Calculated properties

According to GAM, C$_{i}^{0}$ in Sr$_2$Au$_4$ZnGe$_3$ (No. 115) (30-atom cell, chemical potentials of the pure elements) (remark: doubtful: it includes the strain energy of another functional's geometry) has an E$_{form}$ of 3.68 eV.
At the PBEsol level, a (10-10)-oriented surface of Hf$_2$Mn$_3$Fe (No. 194) (thickness t = 12.5 Å) shows a calculated band gap of 0.00 eV.
At the PET-OMat-S (machine-learned potential) level, Y2CoGa2 (C2/m) shows a polycrystalline shear modulus in the Voigt-Reuss-Hill approximation of 29.01 GPa, a VRH Young's modulus of 77.42 GPa, a ν$_H$ of 0.334, an isotropic aggregate V$_P$ of 4.376 km/s, a transverse elastic wave velocity in the polycrystal of 2.183 km/s and a Debye temperature Θ$_D$ from the average sound velocity of 266.3 K.
At the optB88-vdW level, the (001) surface of CaIrGa4 (Pmma) (13.8 Å film) shows an average DOS within approximately ±0.2 eV of the Fermi level of 0.403 states/eV per atom.
At the HSE06+D3(BJ) level, Br$_{Se}$ (site 3 of 5) in Hf$_2$Sn$_2$S$_3$Se$_5$ (No. 156) (1/15 substitution) (remark: doubtful: it includes the strain energy of another functional's geometry) shows a substitutional energy of 0.07 eV.
At the HSE06 level, V$_{Au}^{0}$ (next to 8 Au and 2 Cu) in SrAu$_{11}$Cu (No. 2) (simulation box of 26 atoms) shows an average DOS within approximately ±0.4 eV of the Fermi level of 0.220 states/eV per atom.
According to PET-OMAD-S (machine-learned potential), MgBeSi$_2$As$_3$P (No. 1) has a ΔH$_f$ of -0.24 eV per atom.
At the r²SCAN level, a (001) film of Hf2Ta3 (about 9 Å thick ({433} on the underlying cubic axes), with Sc for the outermost Hf) shows a workfunction of 3.22 eV.
At the PBEsol level, MgB$_2$S$_4$ (No. 87) shows an electron effective mass of 0.60 mₑ.
According to r²SCAN, Lu$_{Nb}$ in Nb$_3$Ir (No. 223) (2.08% Lu substitution) has a lattice constant a of 5.156 Å, an average distance from the impurity site to the 14 nearest atoms of 3.029 Å and a ΔV/V (per-atom volumes) of 0.407 %.
At the r²SCAN+rVV10 level, a sheet of Ca1 Cl4 Mn1 (#10) (1 layer) shows a maximum atom-resolved spin moment of 4.579 μB.
At the HSE06 level, La substituting for Ta in Ta2GaC MAX phase (P63/mmc) (1 in 16) shows an average DOS within approximately ±0.4 eV of the Fermi level of 0.294 states/eV per atom.
According to PBEsol, V$_{Al}^{0}$ (6-fold site) in Y$_3$PdAl$_5$ (No. 157) (27-atom cell, chemical potentials of the pure elements) has an E$_{form}$ of 2.57 eV.
According to r²SCAN, a (1 0 1)-oriented surface of Zr$_5$AlPb$_2$ (No. 140) (thickness t = 9.9 Å) has a surface energy γ of 1.59 J m⁻².
According to HSE06, Ti$_2$WNi (No. 123) has an average DOS within approximately ±0.4 eV of the Fermi level of 0.641 states/eV per atom.
According to r²SCAN, Sr$_6$TiMnSn$_2$O$_{14}$ (No. 38) has a mean separation ⟨d⟩ between titanium and its 6 closest neighbors of 1.982 Å.
At the PET-MAD-S 1.6+D3(BJ) (machine-learned potential) level, SrAc2S2H4 (I4/mmm) shows an incompressibility of 60 GPa.
According to r²SCAN, Cd$_{Ga}$ in SrMgZnGa$_2$ (No. 119) (1/10 substitution) has a substitutional energy of 0.60 eV.
At the rev-vdW-DF2 level, MgLa$_3$Al$_2$ (No. 164) shows an average DOS within approximately ±0.4 eV of the Fermi level of 0.759 states/eV per atom.
According to mBEEF, W$_{Cu}$ in MgCu$_2$SiS$_4$ (No. 31) (1/8 substitution) (remark: doubtful: it includes the strain energy of another functional's geometry) has a substitutional energy of 5.44 eV.
According to PBEsol+SOC, a (001) film of Sc$_2$N (thickness: approx. 7 Å) has a workfunction of 2.88 eV.
At the r²SCAN level, C$_{N}^{0}$ (next to 2 Nb and 4 Ti) in Ti$_2$Nb$_2$CN$_3$ (No. 123) (32-atom cell, chemical potentials of the pure elements) shows an E$_{form}$ of 1.15 eV.
At the HSE06 level, Cd$_{Pt}$ in cooperite (PtS) (1/16 substitution) (remark: doubtful: it includes the strain energy of another functional's geometry) shows a substitutional energy of 0.51 eV.
At the N12-SX level, a (1 0 0)-oriented surface of ordered Mg$_{0.2}$Cd$_{0.8}$S (No. 119) (thickness t = 6.2 Å) shows a calculated band gap of 2.92 eV.